Simulation summary

Formula, Space group, Case, Theory, Remark, Result
α-cristobalite SiO2(101) with 4.9 single silanols per nm², -, "N atom (in CuH3N2; bonded to 2 H and N; donating an H bond to O) of the adsorbed product of the step O-Cu(hfac)* + N2H4 → O-Cu(NHNH2)* + Hhfac (earlier: Cu(hfac)2 binds at O-H and loses hfac as Hhfac), coverage 0.61 per nm²", HSE06 ΔSCF on r²SCAN+rVV10 geometries, not checked against measurements; the product may have lower forms, N 1s core-electron binding energy shift (ΔCEBE) relative to N bound to 2 H and N in an isolated N2H4 molecule 0.42 eV
Pd2Si, No. 189, "free-standing 1.25 nm thick (0001) film, 7 atomic layers, both faces Pd/Si-terminated and cut 1.75 Å above the next Pd/Si layer, 300 K, current along [1-100]", PBEsol on rescaled r²SCAN geometries, not checked against measurements, ballistic electrical conductance per unit transverse length 4.06 G₀/nm; ballistic conductance normalised to cross-sectional area 0.254 ×10¹⁵ S/m²; ballistic conductance per area normalized to the bulk value 0.736; σ/σ_bulk (same constant τ) 0.862
bare (110) surface of NiAl, -, "ordered monolayer of the amine C12H27N (R-NH2 → RNH2*, R = dodecyl), 3.46 molecules per nm², 2 per cell", r²SCAN+rVV10 on rev-vdW-DF2 geometries, this kind of calculation missed its lab check; such changes were mostly too negative, WF shift vs. uncoated substrate -2.62 eV
hydroxylated (-111) surface of monoclinic HfO2 with 2.3 terminal and 2.3 bridging OH groups per nm², -, "O atom (in C3H7AlO; bonded to C and Al, and to Hf of the surface) of the adsorbed product of the step O-H* + O-AlMe(OiPr)* → (O)2Al(OiPr)* + CH4 (earlier: AlMe2(OiPr) monomer binds at O-H and loses Me as CH4), coverage 0.76 per nm²", HSE06 ΔSCF on r²SCAN+rVV10 geometries, not checked against measurements; the product may have lower forms, O 1s BE shift (ref. O bound to C and Al in DMAI vapor) -0.08 eV
ordered In0.5Ga0.5As, -, "recoiling Ga atom, CuAu-ordered zinc blende structure, bonded to 4 As, 144-atom cell at 0 K, kicked along [-0.61 -1 0.69], 12° from pointing at a bonded neighbour, on a line that passes 0.5 Å from the As atom 2.4 Å ahead, one trajectory after a recoil of 15.7 eV", r²SCAN molecular dynamics, -, closest approach between any gallium atom and any indium atom in the cell 2.75 angstrom; In–In distance of closest approach in the simulation cell 2.76 angstrom
ZrSi2, No. 63, "cobalt diffusion by exchange with a vacancy, on Si's site, paired with a vacancy of Si, axes c < a < b, rich limits set by the pure elements or spontaneous vacancies, ignoring other compounds", RPBE on r²SCAN geometries, the same calculation in r2SCAN missed its lab check; diffusion in real samples may be far faster, "activation energy of diffusion with equilibrium vacancies, Zr-rich 1.12 eV; activation energy of diffusion with equilibrium vacancies, Si-rich 1.95 eV"
the aqueous cleavage of the Sn-O bond of Sn(OH)2F-OSn(OH)3 (a cluster model of SnO2) by HF2⁻, -, "3 further explicit waters, etchant at 1 mol/L, a path on which the metal first binds the new group", r²SCAN-D4/SMD//B3LYP-D4, "this method missed its lab check; includes the metal's uptake of water; the metal may hold too few waters; forms with a further bridge, which can be much lower, were left out", free energy of the product complex with respect to the isolated reactants at 25 °C -168.5 kJ/mol
α-Ga2O3 (R-3c) doped with Sb on 1.56% of the Ga sites (6.5×10²⁰ cm⁻³), -, "periodic array of neutral dopants, at the undoped r2SCAN lattice", r²SCAN, not checked against measurements, direction-averaged linear strain of the lattice at zero stress 0.250 %; relative change in lattice parameter c on relaxing the cell 0.073 %; relative change in lattice parameter perpendicular to c at zero stress 0.338 %; solute lattice expansion coefficient (linear strain per solute number density) 3.86 Å³; computed shift in band-gap energy when only the dopants' lattice strain is included -0.087 eV
HfSiO4, No. 141, "tin at the hafnium position, charge +1, spin 1/2, about C1 symmetry, nucleus: O with 1 Si at 1.66 Å and 2 Hf at 2.20 to 2.27 Å, 2.35 Å from the atom with the most spin", DD-PBE0 on HSE06 geometries, -, isotropic ¹⁷O HFCC -48.2 MHz; anisotropic part b of the ¹⁷O hyperfine interaction (A∥ = a_iso + 2b) -52.5 MHz; quadrupolar coupling constant χ of oxygen-17 4.06 MHz; Voronoi spin population of the atom 0.314 electrons
InP, -, "missing phosphorus atom next to nitrogen at the phosphorus position, charge 0, spin 1/2, about C1 symmetry, nucleus: P with 4 In at 2.54 to 2.64 Å, 2.64 Å from the atom with the most spin, mean of 2 alike", r²SCAN on HSE06 geometries, this charge is never the stable one, Voronoi spin population of the atom 0.069 electrons
VN, No. 187, "F_i migration, on the way F takes a site of N and pushes that atom out, in the fastest direction, nearly isotropic", r²SCAN+rVV10 + harmonic transition-state theory on rescaled r²SCAN geometries and vibrations, "not checked against measurements; a lower path may have been missed; most of the impurity would be trapped at vacancies, so a measured diffusivity would be lower", "log₁₀ D (D in m²/s) at 100 °C -60.6; log₁₀ D (D in m²/s) at 400 °C -36.0; log₁₀ D (D in m²/s) at 800 °C -24.6; effective activation energy of diffusivity, −kB d(ln D)/d(1/T), at 400 °C 4.08 eV; log10 D0 (D0 in m²/s, T = 400 °C) -5.5"
WSi2, No. 139, "rhodium diffusion by exchange with a vacancy, on W's site, paired with a vacancy of W", RPBE on r²SCAN geometries, not checked against measurements; may not be converged with the cell's size, solute–vacancy binding energy (positive = attractive) 0.25 eV
4H-SiC, -, "germanium at the silicon position next to fluorine at the carbon position, 4H polytype, charge 0, spin 1/2, on the hexagonal site of Si and the quasi-cubic site of C, about C1 symmetry, nucleus: C with 4 Si at 1.83 to 1.89 Å, 1.83 Å from the atom with the most spin", DD-PBE0 on HSE06 geometries, -, isotropic HFCC for ¹³C 24.9 MHz; ¹³C anisotropic hyperfine parameter b (A∥ = a + 2b) 2.20 MHz; Voronoi spin population of the atom 0.032 electrons
TiN, No. 225, "ordered alloy with B on 1 of 8 N sites, neutral Ti8N7B cell of symmetry Fm-3m, in tension along [100], other stresses relaxed", RPBE, -, true stress at 15% elongation 25.8 GPa; true stress at 17.5% elongation 25.2 GPa
"monoclinic HfO2 (P21/c) alloyed with Mg and Mo at 3.12% and 3.12% of the metal sites, respectively", -, "stress-free, one quasi-random Hf30MgMoO64 cell", r²SCAN+rVV10, not checked against measurements, "energy difference from the polar Pca2_1 phase, E − E(Pca2_1) -42.5 meV per formula unit"
amorphous indium-zinc oxide (1:5 In:Zn), -, "O atom (neighbours Zn at 1.98 Å (which has 4 O), Zn at 1.98 Å (4 O), In at 2.18 Å (6 O), In at 2.18 Å (6 O)), defect-free, quenched sample 3, 1 eV broadening, energy scale calibrated to ZnO's measured peak", r²SCAN with half a core hole, not checked against measurements; a learned potential made the glass, cross section at the 1st of 3 maxima in the O K-edge NEXAFS spectrum 1.33 Mb; O K-edge XAS peak cross-section (peak 2 of 3) 0.74 Mb; oxygen K-edge X-ray absorption cross section at peak 3 of 3 0.85 Mb